* Ga-Zn-O in the amorphous phase (Ga:Zn at. ratio 1:5), Zn atom (bonded to 3 O and 1 H; to 4 O without the defect; 1.68 Å from the defect) at an O vacancy holding one H (charge +1; as H on metal; the missing O was bonded to 1 Ga and 2 Zn; nearest metals Zn at 1.7 Å, Zn at 1.9 Å, Ga at 2.4 Å, Zn at 2.8 Å and Zn at 2.8 Å): DFT (r2SCAN) (remark: not checked against measurements; a learned potential made the glass; without the cell's charged background, about 0.2 eV higher per unit of positive charge; with the core hole its sign may differ) initial-state Zn 1s binding-energy shift (relative to its element's mean in the defect-free film) 0.93 eV, initial-state Zn 1s binding-energy shift (relative to the same atom without the defect) 0.81 eV
* amorphous In-Ga-Zn oxide (In:Ga:Zn = 2:1:3), Zn atom (bonded to 4 O; 2.33 Å from the defect) at interstitial H (charge -1; as a hydroxyl; nearest metals Zn at 2.1 Å, Zn at 2.3 Å, Zn at 2.4 Å, In at 2.5 Å and In at 2.7 Å): DFT (r2SCAN) (remark: not checked against measurements; a learned potential made the glass; the structure isn't a minimum in HSE06; metals trap two of the electrons, and in HSE06 such forms are almost never as stable as charge +1; includes a lasting rearrangement of the glass; without the cell's charged background, about 0.2 eV higher per unit of positive charge; with the core hole its sign may differ) initial-state Zn 1s binding-energy shift (relative to its element's mean in the defect-free film) 0.08 eV, initial-state Zn 1s binding-energy shift (relative to the same atom without the defect) 0.01 eV
* amorphous multicomponent oxide with In, Ga and Zn cations in a mole ratio of 1:3:6, Zn atom (bonded to 4 O; 3.76 Å from the defect) at an O vacancy (charge +2; the missing O was bonded to 1 Ga and 3 Zn; nearest metals Zn at 2.0 Å, Zn at 2.1 Å, Zn at 2.1 Å, Ga at 2.5 Å and Zn at 3.2 Å): DFT (r2SCAN) (remark: not checked against measurements; a learned potential made the glass; without the cell's charged background, about 0.2 eV higher per unit of positive charge; with the core hole its sign may differ) initial-state Zn 1s binding-energy shift (relative to its element's mean in the defect-free film) 0.23 eV, initial-state Zn 1s binding-energy shift (relative to the same atom without the defect) 0.30 eV